DFT results

alpha-LiH2N, -1.5% biaxial strain in the (110) plane by r2SCAN -> static dielectric constant 6.2